First-principles data

Compound  Space group  System  Method  Atomic volume [Å3/atom]
ordered Mg0.75Zn0.25O  No. 47  -3% uniaxial strain along [100]  DFT-PBEsol  9.3
ordered AlIn0.5Ga0.5O3  No. 164  -0.8% biaxial strain in the (0001) plane  DFT-PBE  10.5